| Formula | System | Functional | Remark | Shift of the vacuum level from the unmodified surface (against the potential deep in the slab) [eV] |
|---|---|---|---|---|
| initially bare monoclinic HfO2 (-111) surface after exchanging 5.3 O nm⁻² for 2 Cl apiece | periodic surface cell, 1.31 nm² in area | rev-vdW-DF2//r2SCAN+rVV10 | a rebuilt layer, which a real surface needn't reach | 2.07 |
| partially Cl-substituted Si(111):H (one H per top Si atom, 7.8 H nm⁻² exchanged for Cl) | periodic surface cell, 1.15 nm² in area | r2SCAN+rVV10 | this method missed its lab check on level shifts | 1.10 |
| initially bare α-Al2O3(0001), after adsorbing 7.3 HF per nm² | 1.37 nm² cell | rev-vdW-DF2//r2SCAN+rVV10 | a rebuilt layer, which a real surface needn't reach | 1.38 |
| originally unterminated anatase TiO2(101) in which 3.4 oxygen atoms per nm² have each been exchanged for 2 chlorine | periodic surface cell, 1.16 nm² in area | rev-vdW-DF2//r2SCAN+rVV10 | - | 1.09 |
| wurtzite ZnO(10-10) (initially clean) at a coverage of 4.5 HBr/nm² | periodic surface cell, 1.34 nm² in area | rev-vdW-DF2//r2SCAN+rVV10 | - | 0.89 |